compound	symmetry	case	method	volume [Å³/atom]
hexagonal HoAl2	P6/mmm	-	r2SCAN	20.5
monoclinic CaNd2Pd2	C2/m	-	r2SCAN	26.7
orthorhombic Dy5Pd2In	P2_12_12_1	-	r2SCAN	25.8
cubic Ba2ZrSnO6	Fm-3m	-	r2SCAN	14.5
La3Ti2N6	I4/mmm	-	r2SCAN	14.6
tetragonal LaPtP	I4_1md	-	r²SCAN+rVV10	21.0
rhombohedral Pa3O6Cl	R-3m	-	PBE	15.3
orthorhombic NdScTe3	Cmcm	-	LDA	28.4
monoclinic AcPt2Sn2	C2/m	without spin polarization	r2SCAN	23.7
tetragonal Rb5Tl2Pb2F11	I4/mmm	-	r2SCAN	20.0
tetragonal Pb3AuS4	I4/mmm	-	r²SCAN+rVV10	25.2
tetragonal KNaRu3As3	P4mm	-	PBEsol	20.1
orthorhombic SrAuIn	Pnma	-	r²SCAN+rVV10	25.8
tetragonal Zn2GeS4	I-4	-	r²SCAN+rVV10	20.3
orthorhombic CsRbSn2I5Cl	Pmc2_1	-	r2SCAN	43.9
LiEr2NS2	P-3m1	-	r2SCAN	17.4
orthorhombic LaOs2B2	Fddd	-	PBEsol	15.1
orthorhombic InAlSiSe4	I222	-	HSE06	29.5
orthorhombic CrICl	Pmmn	-	r²SCAN+rVV10	29.0
orthorhombic SrCe4Rh5	Cmcm	-	PBE	23.0
Ca3SnSe4	I4132	-	r2SCAN	26.7
β-PtO2	Pnnm	-	r2SCAN	10.7
hexagonal Y3PdAg2In3	P-6m2	-	r2SCAN	23.1
trigonal CsBa2Sn6	P-3m1	-	PBE	38.7